| Compound | Symmetry | Case | Theory | Remark | Result |
|---|---|---|---|---|---|
| rhombohedral Cu3TeS3F | R3m, no. 160 | - | r²SCAN | signs depend on the cell's orientation | ions' part of the Pockels coefficient (r22) -0.57 pm/V; ions' part of the Pockels coefficient (r33) 1.25 pm/V; ions' part of the Pockels coefficient (r13) 0.51 pm/V; ions' part of the Pockels coefficient (r51) -1.77 pm/V |
| hexagonal Na3Ca3AlP4 | P63mc, no. 186 | - | r²SCAN | - | vibrational free energy (50 K) 37 meV/atom; vibrational free energy (100 K) 34 meV/atom; vibrational free energy (200 K) 18 meV/atom; vibrational free energy (298 K) -8 meV/atom; vibrational free energy (600 K) -130 meV/atom; vibrational free energy (1000 K) -350 meV/atom |
| monoclinic Mg2Mn3O8 | C2/m, no. 12 | at 600 K | r2SCAN+U | - | lattice thermal conductivity 8.3 W/(m K); isotopically pure lattice thermal conductivity 8.4 W/(m K); lattice thermal conductivity in 100 nm grains 6.3 W/(m K); lattice thermal diffusivity 2.2 mm²/s; isochoric heat capacity 3.71 MJ/(m³ K); heat capacity weighted anharmonic linewidth percent of frequency 2.4 |
| triclinic Ba3NbO6 | P1, no. 1 | - | HSE | - | electronic permittivity 4.17; refractive index 2.04; birefringence 0.300; reflectance below the gap 0.117; electronic polarisability 21.5 Å³ per formula unit |
| triclinic Ca2TiMoO6 | P-1, no. 2 | - | r2SCAN+U and HSE06 | - | static dielectric constant 70.7 |
| rhombohedral hafnium disulfide | R-3m, no. 166 | free carriers (electrons) | HSE06 + spin-orbit coupling | - | Seebeck coefficient at 300 K (doping 1e+18 per cm³) -571 μV/K; Seebeck coefficient at 300 K (doping 1e+19 per cm³) -374 μV/K; Seebeck coefficient at 300 K (doping 1e+20 per cm³) -188 μV/K; Seebeck coefficient at 300 K (doping 1e+21 per cm³) -50 μV/K |
| rhombohedral silver orthoborate | R-3c, no. 167 | - | r²SCAN | - | mean phonon frequency (Ag) 100 cm-1; mean phonon frequency (B) 864 cm-1; mean phonon frequency (O) 465 cm-1 |
| orthorhombic Ba2YInTe5 | Cmc21, no. 36 | - | r2SCAN and r2SCAN+rVV10 | signs depend on the cell's orientation | Pockels coefficient (r13) 4.79 pm/V; Pockels coefficient (r51) 4.70 pm/V; Pockels coefficient (r23) -1.91 pm/V; Pockels coefficient (r42) -1.88 pm/V; Pockels coefficient (r33) -0.20 pm/V |